At the PBEsol level, GaAlN2 [Pmn21] (-3% biaxial strain in the (100) plane) shows a calculated E_gap of 3.16 eV. At the PBE+U level, Rb2AgMnF6 [Fm-3m] shows a largest atomic spin magnetic moment of 4.230 μB. At the PBEsol level, KScMo2O8 [P-3m1, trigonal] (at 1.5 GPa) shows a lowest optical phonon frequency at Γ (imaginary shown as negative) of 19.15 cm^-1, an average ε∞ of 3.434, a mean long-wavelength refractive index of 1.853 and a ne − no of -0.088. According to PBEsol, cubic BiGaO3 has a bulk modulus K of 190 GPa. According to MACE-MPA-0 (machine-learned potential), MnFe5Sn2Ge2 [Cm, monoclinic] has an isotropic shear modulus μ (Hill approximation) of 47.03 GPa and a Young's modulus (Voigt–Reuss–Hill average) of 118.4 GPa. According to PET-OMAD-S (machine-learned potential), ZrHf2TiS8 [C222, orthorhombic] (uniaxial strain ε = +1% along [001]) has a volume per atom of 21.6 Å^3/atom. According to AM05, YScTa2O8 [P2, monoclinic] (biaxially strained by -0.8% in the (001) plane) (remark: doubtful) has a conduction-band effective mass of 2.89 mₑ. At the revTPSS level, NiAs-type CrTe [P63/mmc, hexagonal] shows an electronic DOS in a window of about ±0.2 eV centered on the Fermi energy of 0.468 states/eV per atom, an average electron speed at the Fermi level of 3.896 10⁵ m/s, a near-EF spin polarization of 62.40 % and a largest atomic spin magnetic moment of 3.759 μB. In the lab, CrTe (P63/mmc) shows an ordered moment of 2.45 μB (NiAs type, for Cr).